Simulation summary

[SOGGA] tetragonal Y₅PdCu₄ (110) surface (space group P4/mmm, #123), d_slab = 9.7 Å (remark: doubtful: it includes the strain energy of another functional's geometry): surface formation energy = 1.25 J m⁻²